Calculated properties

We ran HSE06 on Si on Hf's site next to Ta on Hf's site in HfO2 [Pca21] (remark: some electrons of Si_Hf–Ta_Hf(-4) may be the host's own; the host may rearrange around Si_Hf–Ta_Hf(-4)) and found that its E_bind for Si_Hf′′ + Ta_Hf′′ ⇌ (Si_Hf-Ta_Hf)′′′′ (positive if bound) is -0.07 eV.